Calculated properties

Calculations on Sn₃Pt₂IrRu₃Ti₃ [Imm2, no. 44] (+2.25% uniaxial strain along [100]) with DFT (r2SCAN) yield an average volume per atom of 15.9 Å³/atom.

With DFT (r2SCAN), we obtain for VNbO₅ [P4/nmm, no. 129] a bulk modulus of 98 GPa.